Calculated properties

[r2SCAN+rVV10] Cs3VO3S in #11: mean Bader charge on cesium atoms = 0.84 e, mean Bader charge on vanadium atoms = 2.09 e, mean Bader charge on oxygen atoms = -1.13 e, mean Bader charge on sulfur atoms = -1.21 e